First-principles data

According to r2SCAN+rVV10, one Hf atom on defect-free freestanding single-layer 1H-MoTe2 (at the transition state for passing through) (remark: the spin state depends on the k-mesh; the top is a crossing of two electronic states) has a Hirshfeld moment of Hf of 0.98 μB and a net spin moment of 2 μB.